Within transition-state theory on optB88-vdW//r2SCAN+rVV10 (no better than guessing on published processes), the initial uptake of Mo(CO)6 after the inhibitor ethanol (100 Pa; a full layer wherever it stays) on bare Mo(110) versus amorphous SiO2 with 4.1 OH per nm² (precursor at 10 Pa) (remark: r2SCAN+rVV10 missed its lab check on sticking probabilities; first steps on ideal surfaces, not a film's selectivity; one patch of a glass that a learned potential made; the slab has a lower form; this approach missed its lab check on selectivity; uptake on Mo(110) is rough) is found to have a log10 of the uptake rate on Mo(110) over that on SiO2 (150 °C) of -18.6, a log10 of the uptake rate on Mo(110) over that on SiO2 (250 °C) of -15.6 and a log10 of the uptake rate on Mo(110) over that on SiO2 (350 °C) of -13.5.